Simulation summary

r2SCAN on HSE06 geometries run on α-quartz germanium oxide, Al(Ge)-P(Ge), charge +1, spin 1/2, about C1 symmetry, nucleus: O with 1 Al at 1.69 Å and 1 Ge at 1.72 Å, 2.73 Å from the atom with the most spin (remark: HSE06, which gave the structure, may spread the hole too far; in a test radical the isotropic part was over 25% off the all-electron value) finished: isotropic ¹⁷O hyperfine coupling a = -9.18 MHz, axial ¹⁷O hyperfine coupling b (A∥ = a + 2b) = -15.9 MHz
PBEsol on HSE06 geometries run on monoclinic zirconium oxide in P21/c, Os(Zr), charge +2, spin 1, about C1 symmetry, nucleus: O with 1 Os at 1.88 Å and 2 Zr at 2.24 to 2.29 Å, 1.88 Å from the atom with the most spin finished: isotropic ¹⁷O hyperfine coupling a = -4.69 MHz, axial ¹⁷O hyperfine coupling b (A∥ = a + 2b) = -8.30 MHz, quadrupole coupling eQVzz/h of ¹⁷O = -4.61 MHz, net spin on the atom (in its Voronoi cell) = 0.153 electrons
PBEsol on HSE06 geometries run on HfZrO4 in Pc, Al on Hf's site next to Ti on Hf's site, polar orthorhombic phase, Hf and Zr in alternate (001) planes, charge 0, spin 1/2, about C1 symmetry, nucleus: O with 1 Al at 1.87 Å, 1 Zr at 2.25 Å and 1 Ti at 2.71 Å, with the most spin (remark: a lower, rearranged state exists) finished: isotropic ¹⁷O hyperfine coupling a = -28.4 MHz, axial ¹⁷O hyperfine coupling b (A∥ = a + 2b) = -91.7 MHz, quadrupole coupling eQVzz/h of ¹⁷O = -9.15 MHz, net spin on the atom (in its Voronoi cell) = 0.604 electrons
PBEsol on HSE06 geometries run on monoclinic HfO2 in P21/c, N on O's site next to Nb on Hf's site, charge +1, spin 1/2, on the O site with 3 Hf at a mean 2.08 Å, about C1 symmetry, nucleus: O with 3 Hf at 2.02 to 2.16 Å, 2.8 Å from the atom with the most spin (remark: this charge is never the stable one) finished: isotropic ¹⁷O hyperfine coupling a = -7.74 MHz, axial ¹⁷O hyperfine coupling b (A∥ = a + 2b) = -6.41 MHz, quadrupole coupling eQVzz/h of ¹⁷O = 0.80 MHz, net spin on the atom (in its Voronoi cell) = 0.040 electrons
DD-PBE0 on HSE06 geometries run on hexagonal lanthanum(III) oxide, Zr(La)-O(i), charge +2, spin 1/2, about C1 symmetry, nucleus: O with 1 Zr at 2.10 Å, 1 O at 2.41 Å and 3 La at 2.52 to 2.57 Å, 2.41 Å from the atom with the most spin finished: isotropic ¹⁷O hyperfine coupling a = -20.6 MHz, axial ¹⁷O hyperfine coupling b (A∥ = a + 2b) = -20.5 MHz, quadrupole coupling eQVzz/h of ¹⁷O = -1.31 MHz, net spin on the atom (in its Voronoi cell) = 0.123 electrons
HSE06 hybrid DFT run on monoclinic gallia, Be(Ga), charge +1, spin 1, on the Ga site with 4 O at a mean 1.84 Å, about C1 symmetry, nucleus: O with 1 Be at 1.79 Å and 2 Ga at 2.15 to 2.18 Å, with the most spin (remark: a lower, rearranged state exists) finished: isotropic ¹⁷O hyperfine coupling a = -27.9 MHz, axial ¹⁷O hyperfine coupling b (A∥ = a + 2b) = -65.9 MHz, quadrupole coupling eQVzz/h of ¹⁷O = -14.1 MHz, field-gradient asymmetry η = 0.17, net spin on the atom (in its Voronoi cell) = 0.928 electrons, net s spin on the atom (in its PAW sphere) = 0.014 electrons
DD-PBE0 on HSE06 geometries run on cubic Y2O3 in Ia-3, Ge on Y's site next to interstitial O, charge +2, spin 1/2, on the Y site with 6 O at a mean 2.28 Å, about C1 symmetry, nucleus: O with 1 O at 1.44 Å, 1 Ge at 1.92 Å and 2 Y at 2.54 to 2.68 Å, part of the defect, 2.58 Å from the atom with the most spin finished: isotropic ¹⁷O hyperfine coupling a = -16.0 MHz, axial ¹⁷O hyperfine coupling b (A∥ = a + 2b) = -12.0 MHz, quadrupole coupling eQVzz/h of ¹⁷O = -16.8 MHz, net spin on the atom (in its Voronoi cell) = 0.061 electrons
PBEsol on HSE06 geometries run on anatase TiO2 in I41/amd, Al on Ti's site next to N on O's site, charge +1, spin 1/2, about Cs symmetry, nucleus: O with 1 N at 1.33 Å and 2 Ti at 2.02 to 2.16 Å, 1.33 Å from the atom with the most spin finished: isotropic ¹⁷O hyperfine coupling a = -13.2 MHz, axial ¹⁷O hyperfine coupling b (A∥ = a + 2b) = -51.0 MHz, quadrupole coupling eQVzz/h of ¹⁷O = -9.02 MHz, net spin on the atom (in its Voronoi cell) = 0.297 electrons